Computed values

Crystal, Symmetry, Case, Theory, Remark, Result
zinc-blende GaP, F-43m, "Cl on P's site, net spin 1 μB at charge +1 and 0 μB at charge 0", DD-r²SCAN, one charge is never the lowest (negative U); such values missed their lab check, "relaxation energy (charge 0, from the geometry of charge +1) 0.54 eV"
α-quartz SiO2, P3221, "Sn on Si's site next to a vacancy of Si, net spin 0 μB at charge 0 and 1 μB at charge -1", r²SCAN, a lower electronic state was found; the same atoms are lower as another defect; such values missed their lab check, "relaxation energy (charge 0, from the geometry of charge -1) 1.73 eV; relaxation energy (charge -1, from the geometry of charge 0) 3.04 eV"
silicon, -, "Ga_Si–Se_Si center, net magnetization 0 μB (q = +1), 1 μB (q = 0)", HSE06, such values missed their lab check, "relaxation energy (charge +1, from the geometry of charge 0) 0.04 eV; Huang Rhys factor (charge +1, from the geometry of charge 0) 1.9; effective phonon energy (charge +1, along the +1/0 configuration coordinate) 21 meV; relaxation energy (charge 0, from the geometry of charge +1) 0.04 eV; Huang Rhys factor (charge 0, from the geometry of charge +1) 1.8; effective phonon energy (charge 0, along the +1/0 configuration coordinate) 20 meV"
anatase titania, I41/amd, "Cr_Ti center, net magnetization 1 μB (q = +1), 2 μB (q = 0)", HSE06, such values missed their lab check, "relaxation energy (charge +1, from the geometry of charge 0) 1.05 eV; Huang Rhys factor (charge +1, from the geometry of charge 0) 23; effective phonon energy (charge +1, along the +1/0 configuration coordinate) 39 meV; relaxation energy (charge 0, from the geometry of charge +1) 1.31 eV; Huang Rhys factor (charge 0, from the geometry of charge +1) 30; effective phonon energy (charge 0, along the +1/0 configuration coordinate) 39 meV"
ZrSiO4, I41/amd, "N on O's site, net spin 1 μB at charge +4 and 2 μB at charge +3", r²SCAN, it has rearranged away from the named sites; the same atoms are lower as another defect; one charge is never the lowest (negative U); such values missed their lab check, "relaxation energy (charge +3, from the geometry of charge +4) 0.34 eV"
beta-gallium(III) oxide, -, "Se_O center, at the O site with 4 Ga neighbors (average distance 2.01 Å), spin moment 0 μB in the +4 charge state and 1 μB in the +3 charge state, with the +3 charge state in a metastable structure", HISS, it has rearranged away from the named sites; one charge is never the lowest (negative U); an unsure charge correction; from an extrapolated curve; such values missed their lab check, "relaxation energy (charge +3, from the geometry of charge +4) 2.47 eV; Huang Rhys factor (charge +3, from the geometry of charge +4) 61"
MgO, Fm-3m, "Tc on Mg's site, net spin 2 μB at charge +3 and 3 μB at charge +2", r²SCAN, one charge would lose its carrier to a band; from an extrapolated curve; such values missed their lab check, "relaxation energy (charge +3, from the geometry of charge +2) 0.94 eV; Huang Rhys factor (charge +3, from the geometry of charge +2) 12"
zinc-blende boron phosphide, F-43m, K_B center, DD-RSH-CAM, "not converged with the cell's size; unreliable, as a larger cell changes the relaxation energy greatly", relaxation energy (electron capture at charge +1) 0.09 eV; mean phonon energy (electron capture at charge +1) 70 meV